| formula | symmetry | method | remark | DOS within ~0.2 eV of EF [states/eV per atom] |
|---|---|---|---|---|
| trigonal Ti6Sc2N | P-3m1, trigonal | DFT (r2SCAN) | doubtful: the average over energy may be far from the value at the Fermi level itself, and can even change the other way | 0.952 |
| orthorhombic NiPdSn8 | C222, orthorhombic | LAK | doubtful | 0.343 |